First-principles data

1. amorphous InGaZnO₄ with a low mass density of 5.24 g cm⁻³, In atom (neighbours O at 2.10, 2.10, 2.11 and 2.15 Å; H at 1.85 Å; nearest metal Zn at 3.25 Å; 1.85 Å from the defect) at interstitial H (charge -1; as H on metal; nearest metals In at 1.9 Å, In at 2.1 Å, Ga at 3.1 Å, Zn at 3.3 Å and Zn at 3.5 Å): r2SCAN meta-GGA (remark: not checked against measurements; a learned potential made the glass; usually not the lowest form at this charge; without the cell's charged background, about 0.2 eV higher per unit of positive charge; with the core hole its sign may differ) initial-state In 1s core-level binding energy shift relative to the In average in the defect-free film -0.28 eV, initial-state In 1s core-level binding energy shift relative to the same atom in the defect-free structure -0.46 eV